Calculated properties

compound, symmetry, system, method, result
ordered W0.5Mo0.5Ru, "P4/mmm, No. 123", -, r²SCAN, formation energy 0.08 eV per atom
ScPt5Sb, "P4/mmm, No. 123", 4.5 GPa, GGA-PBEsol, volume 16.6 Å³ per atom